compound	symmetry	case	lab value	method	remark	result
Li₂PdBr₆	P-31m, #162	neutral Br vacancy (V_Br), 27 atoms/cell	-	PBEsol+SOC	-	computed largest energy gap near the Fermi level 0.361 eV; computed highest occupied to lowest unoccupied eigenvalue gap 0.361 eV
Pt₉AuCu₂	P4/mmm, #123	-	-	r2SCAN meta-GGA	-	a-axis length 3.899 Å; c lattice constant 11.74 Å
hcp Al	P63/mmc	-	Al (phase not stated): band gap 0 eV (a metal, no gap)	BLYP	-	computed VBM–CBM gap 0.0 eV
SrIn₂P₂	R-3m, #166	(11-20) slab, 6.1 Å thick film	-	WC	doubtful	electron work function 3.5 eV
Zn2In2O5	R3m	(11-20) surface, 3.4 Å film	-	r2SCAN meta-GGA	-	ionization potential 5.9 eV
LaCuRhGe2	I-4m2	(100) surface, 8.4 Å film	-	r2SCAN meta-GGA	-	electron work function 3.7 eV
Zn₂HgS₃	Cmc2₁, #36	-	-	rev-vdW-DF2	doubtful: it includes the strain energy of another functional's geometry	ΔHf -0.7 eV/atom
SrCoGa5	P4/mmm	Al substituting for Ga (12-fold site), 1 in 20	-	vdW-DF3-opt1	-	N(E) within ~0.4 eV of EF 0.439 states/eV per atom